First-principles data

crystal & space group & system & theory & remark & result \\
\hline
intermetallic MnAu$_{2}$Ag(100) surface & I$\bar{4}$m2 & 8.0 Å film & DFT-HSE06 & doubtful & electronic density of states near the Fermi level (within about 0.2 eV) 0.337 states/eV per atom; spin polarization around the Fermi energy -32.65 % \\
yttrium scandium sulfide (Y$_{4}$ScS$_{4}$) & I4/m & (110)-oriented surface, 11.9 Å film & DFT-r2SCAN & - & average nearest-neighbour interatomic distance 2.646 Å; film thickness t from the outermost nuclear positions 10.88 Å; minimum distance between any two atoms 2.627 Å \\
Sc$_{5}$SbTe$_{4}$ & I4/m & - & DFT-PBEsol & - & theoretical E$_{gap}$ 0.0 eV \\
intermetallic RhNiCuGa & - & (110)-cut slab, about 8 Å thick, with Mn for the outermost Cu & DFT-r2SCAN & - & WF 4.7 eV \\
intermetallic La$_{3}$RuSn & P2$_{1}$/m & - & DFT-PBEsol & - & B$_{0}$ 47 GPa \\
AgGa$_{2}$AsSe$_{2}$(100) surface & I$\bar{4}$m2 & 10.0 Å film & HSE12 & - & theoretical E$_{gap}$ 0.3 eV \\
intermetallic Mg$_{14}$CuAl & P$\bar{6}$m2 & - & PBEsol+D3(BJ) & - & electronic density of states near the Fermi level (within about 0.4 eV) 0.353 states/eV per atom \\
silver indium aluminum telluride (Ag$_{2}$InAlTe$_{4}$) & I$\bar{4}$ & Pb on the In site, 1 in 5 & r2SCAN+rVV10 & - & total magnetic moment per cell 0.980 μ_B; highest spin moment of any atom 0.106 μ_B \\
hafnium iron boride (HfFeB$_{4}$) & Cmmm & - & DFT (LDA) & doubtful: it includes the strain energy of another functional's geometry & E$_{form}$ -0.8 eV per atom \\
thorium palladium germanide (ThPd$_{2}$Ge$_{2}$) & I4/mmm & (100)-oriented surface, 6.4 Å film & DFT-r2SCAN & - & average nearest-neighbour interatomic distance 2.604 Å; film thickness t from the outermost nuclear positions 4.751 Å; minimum distance between any two atoms 2.434 Å \\
magnesium cadmium zinc selenide (MgCd$_{2}$ZnSe$_{4}$) & P$\bar{4}$2m & - & DFT-HSE06 & - & theoretical largest eigenvalue gap in the neighborhood of the Fermi level 2.101 eV; theoretical gap between the highest occupied and lowest unoccupied levels 2.101 eV \\
Pt$_{3}$Ni$_{5}$GeSi$_{3}$ & Pm & neutral vacant Pt site (14-fold site), 24-atom cell & DFT-PBEsol & - & electronic density of states near the Fermi level (within about 0.4 eV) 0.313 states/eV per atom \\